Simulation summary

GGA-PBEsol predicts that a neutral Cd interstitial in Cd5ZnS3Te3 (Cm) (36-atom cell) has a computed gap between the highest occupied and lowest unoccupied levels of 0.000 eV.
DD-r2SCANH gives a neutral K-on-Rb antisite in RbKPdBr4 (Pmmm) (28-atom cell) a computed gap between the highest occupied and lowest unoccupied levels of 4.289 eV.